Computed values

| compound | system | functional | remark | ⁵³Cr isotropic HFCC a_iso [MHz] | anisotropic hyperfine constant b of ⁵³Cr (A∥ = a + 2b) [MHz] |
|---|---|---|---|---|---|
| monoclinic zirconium dioxide | substitutional Cr impurity at the Zr site, charge +1, spin 1/2, about C1 symmetry, nucleus: Cr with 6 O at 1.62 to 2.28 Å, part of the defect and with the most spin | PBEsol on HSE06 geometries | transition-metal guests' couplings missed their lab check; the orbital term is left out, and may be large | 26.3 | 25.8 |